With HSE, we obtain for Pt₈Cu (I4/mmm) an elastic constant C33 of 338.6 GPa, an elastic constant C44 of 105.4 GPa and a Poisson's ratio (Hill average) of 0.356.
Calculations on Ru₅Pt₄ (001) (I4/mmm) (3.8 Å slab) with r²SCAN yield a surface energy of 2.63 J/m2.